Calculated properties

Formula & Space group & System & Functional & Remark & Energy change ΔE on forming the pair from isolated defects [eV] \\
\hline
tetragonal In2N7SSc2Y4 & I4mm & middle pair & r2SCAN+rVV10 & doubtful & 1.003 \\
trigonal As12Ga9GeIn2 & P3m1 & middle pair & revPBE+D3(BJ) & doubtful: it includes the strain energy of another functional's geometry & 0.145 \\
Sn6Al2Si13Ge21 & P1 & far pair & DFT (LDA) & doubtful: it includes the strain energy of another functional's geometry & 0.243 \\
orthorhombic N8TiY7 & Fmm2 & short dopant–dopant distance & DFT-PBEsol & doubtful & 0.092 \\
rhombohedral SbSi7 & R-3m & two widely spaced dopants & DFT-r2SCAN & - & 0.046 \\
monoclinic AlGe6Si5 & Cm & middle pair & DFT (LDA) & doubtful & 0.086 \\
monoclinic ordered Ge4.5Si12.5P & Cm & middle pair & DFT-PBEsol & doubtful & -0.076 \\
monoclinic ITe8 & C2 & two widely spaced dopants & PET-OMat-S+D3(BJ) (machine-learned potential) & doubtful: it relaxed to a cell whose proportions differ from the given one's by over 8% & -0.105 \\
triclinic As4CdIn6Sb3 & P1 & short dopant–dopant distance & PET-MAD-S 1.6 (machine-learned potential) & - & 0.205 \\
Zr2Mo2S7Br & Pm & close pair & vdW-DF-C09 & doubtful: it includes the strain energy of another functional's geometry & 0.061 \\
monoclinic CN5Nb2Zr4 & P2/m & short dopant–dopant distance & DFT-r2SCAN & doubtful & 0.125 \\
BC8 & - & sheet, close pair & Tersoff (force field) & - & 1.397 \\
tetragonal HfN9Nb8 & I41md & two widely spaced dopants & vdW-DF-cx & doubtful: it includes the strain energy of another functional's geometry & 0.041 \\
B11SiAs2 & P1 & far pair & DFT-PBEsol & doubtful: the reference from which the result counts may be unsound & 1.178 \\
Bi7Sb & Pm & middle pair & DFT-r2SCAN & doubtful: the cell, or its vacuum, may be too small for this result & -0.004 \\
monoclinic Al2AsGa2In2Sb5 & Cm & short dopant–dopant distance & PW91 & doubtful: it includes the strain energy of another functional's geometry & -0.224 \\